MS2 run on LiSnBr3 [P21/m], (010) surface, 6.5 Å film finished: electron affinity χ = 3.65 eV
PBEsol+D3(BJ) run on trigonal LiCaGaF6 (lithium calcium gallium fluoride) [P312, #149], (11-20)-oriented surface, 7.6 Å slab finished: electron affinity χ = 3.13 eV
mBEEF run on tetragonal FrTl2Cl3 (francium thallium chloride) [I4/mmm, #139], (100)-oriented surface, 7.0 Å slab finished: electron affinity χ = 2.66 eV
DFT-PBEsol run on Ga5NAs4 [Imm2], (100) surface, 7.7 Å film finished: electron affinity χ = 3.97 eV
DFT-r2SCAN run on rhombohedral MgPb3S2Se2(11-20) [R3m, #160], 4.1 Å slab finished: electron affinity χ = 2.73 eV
DFT (LDA) run on SnGeSSe [Pmmn], (100) surface, 8.0 Å film finished: electron affinity χ = 4.03 eV
HSE12 run on In2AlP3 [Cm], (010) surface, 6.1 Å film finished: electron affinity χ = 4.59 eV
DFT-PBEsol run on orthorhombic Ga5NP4(100) [Imm2, #44], 5.6 Å slab finished: electron affinity χ = 4.85 eV
HISS run on tetragonal Ba4SbTe2Br(100) [I4/mmm, #139], 10.3 Å slab finished: electron affinity χ = 2.19 eV
HISS run on tetragonal KNaMoO2F4(100) [P4/nmm, #129], 9.0 Å slab finished: electron affinity χ = 4.67 eV
rev-vdW-DF2 run on h-BN [P63/mmc], sheet, 3 layers finished: electron affinity χ = 1.74 eV [lab value: BN (cubic, F-43m): electron affinity -0.3 eV]
MS-B86bl run on rhombohedral CdGaAsS(11-20) [R3m, #160], 16.2 Å slab finished: electron affinity χ = 3.92 eV
HLE17 run on GeTe [P212121], sheet, 1 layer finished: electron affinity χ = 4.59 eV [lab value: GeTe (R3m): electron affinity 4.2 eV (2e+20 carriers per cm³, from Al-Al2O3-GeTe junction, tunnelling)]
DFT-r2SCAN run on CuGeSiP3, (010) slab, film thickness ~8 Å, plane indexed on the ordered lattice, As replacing the outermost P atoms finished: electron affinity χ = 5.07 eV
DFT-PBEsol run on hexagonal Na2AgAuTe2 (sodium silver gold telluride) [P-6m2, #187], (11-20)-oriented surface, 7.0 Å slab finished: electron affinity χ = 3.67 eV
TASK run on HgZnS2 [Pmc21], (010) surface, 6.9 Å film finished: electron affinity χ = 3.67 eV
HLE16 run on orthorhombic CsPb2Cl5 (cesium lead chloride) [Immm, #71], (100)-oriented surface, 4.3 Å slab finished: electron affinity χ = 3.18 eV
HLE17 run on trigonal Ga4NP2As(11-20) [P3m1, #156], 9.3 Å slab (remark: doubtful: the cells may differ in a second way, such as a distortion that only some of them made, so their differences needn't come from the stated change) finished: electron affinity χ = 4.74 eV
HISS+SOC run on BaTiO3 [C2/m], (001) surface, 6.0 Å film finished: electron affinity χ = 1.57 eV [lab value: BaTiO3 (P4mm): electron affinity 3.82 eV]
DFT (LDA) run on orthorhombic In3Al2As4Sb(100) [Imm2, #44], 8.5 Å slab finished: electron affinity χ = 4.20 eV
HISS run on trigonal Zn3S2Te(11-20) [P3m1, #156], 7.9 Å slab finished: electron affinity χ = 3.14 eV
mBEEF run on rhombohedral Ge5Si4C(11-20) [R3m, #160], 3.8 Å slab finished: electron affinity χ = 4.70 eV
r2SCAN+D3(BJ) run on TiGeTe4, neutral antisite Te on the Ti sublattice in a sheet, periodic cell with 36 atoms (remark: doubtful) finished: electron affinity χ = 4.07 eV
OFR2 run on Sr4PbS5 [I4/m], (110) surface, 20.0 Å film finished: electron affinity χ = 1.36 eV